DFT results

ordered Ba0.2Ca0.8O (No. 166)
functional: r2SCAN meta-GGA
density: 4.15 g/cm³
energy above competing phases: 62 meV/atom
cohesive energy: 5.52 eV/atom

InIr2O6 (Cmmm)
functional: SCAN
remark: the magnetic order is undecided
net moment: 0.18 μB/atom

Ni5Fe4S4 (No. 87)
functional: r2SCAN, with faces that a learned potential relaxed and DFT didn't
formation energy of a 5 nm particle, from slabs that a learned potential relaxed and DFT didn't: -0.146 eV per atom

PdBi2 (No. 205)
functional: r2SCAN+rVV10
mean energy of a set of vacancies: 1.53 eV

Ba2BeAl2Si3O12 (R3)
functional: r2SCAN meta-GGA
energy of formation: -3.18 eV/atom

ordered Sn0.125Si0.875 (No. 121)
functional: r2SCAN+rVV10
density: 3.04 g/cm³
energy above competing phases: 59 meV/atom
cohesive energy: 4.59 eV/atom

TlMgI3(102) surface (No. 62)
functional: r2SCAN meta-GGA
surface energy: 0.12 J/m2

Cs2SbOF5 (No. 8)
functional: r2SCAN+rVV10
energy of formation: -2.71 eV/atom

HfSi2P4 (No. 166)
functional: HSE06 hybrid DFT
calculated band gap: 0.00 eV

Bi3InO6 (R-3)
functional: HSE06 hybrid DFT
calculated least direct gap: 3.36 eV

WGe2(001) surface (No. 139)
functional: r2SCAN meta-GGA
surface energy: 1.67 J/m2

Li4Sr3Si2N6 (No. 12)
functional: PBE0
calculated least direct gap: 3.95 eV
calculated band gap with spin-orbit coupling: 3.93 eV
density: 3.94 g/cm³
energy above competing phases: -15 meV/atom

Ta2HgC(0001) surface (No. 194)
functional: r2SCAN+rVV10
work function: 4.09 eV

TiTa6V12WS38 (No. 1)
functional: HSE06 hybrid DFT
calculated band gap: 0.63 eV

As2O3 (No. 9)
functional: HSE06 hybrid DFT
calculated least direct gap: 5.45 eV
calculated band gap with spin-orbit coupling: 5.23 eV
measured: As2O3 (monoclinic, P21/c): band gap = 4.0 eV

Sm3AlS6 (No. 36)
functional: HSE06 hybrid DFT
remark: 4f levels left out
calculated least direct gap: 3.04 eV

BaAl2ZrO6 (P-1), (001) surface
functional: the study of adsorption in HSE06 (starting from r2SCAN's structures)
adsorption energy of F by HSE06: 2.40 eV

BaUPt2 (No. 59)
functional: r2SCAN meta-GGA
calculated band gap: 0.00 eV

Tl2SiO5(10-1) surface (No. 15)
functional: r2SCAN meta-GGA
ionization energy: 7.25 eV

Sr4Sb2O (No. 107)
functional: r2SCAN meta-GGA
volume: 30.7 Å³/atom

NaTi7V7O24(SO4) (No. 1)
functional: r2SCAN+U
volume: 12.3 Å³/atom

(CO2)(TeF6) (No. 65)
functional: r2SCAN+rVV10
energy of formation: -1.99 eV/atom

In2Sn2Te3 (No. 166)
functional: r2SCAN+rVV10
shear modulus: 24 GPa
Young's modulus: 59 GPa

V5O9 (C2/c)
functional: r2SCAN meta-GGA
bulk modulus: 121 GPa